First-principles data

1. γ-Si3N4: GFN1-xTB (tight binding) energy relative to the P63/m phase 68.29 meV/atom
2. SiP2O7 [P21/c]: PBEsol energy relative to the P63/m phase 63.75 meV/atom
3. Ge3N4 [I-43d]: PBE energy relative to the P63/m phase 58.37 meV/atom
4. spinel Sn3N4 [Fd-3m]: MACE-MPA-0 (machine-learned potential) energy relative to the P63/m phase -117.0 meV/atom